First-principles data

Within PBE+D3(BJ), MoW3S8 (Imm2, #44) ((010) in-plane biaxial strain of -1%) (remark: doubtful) is found to have a CBM effective mass of 0.51 m₀.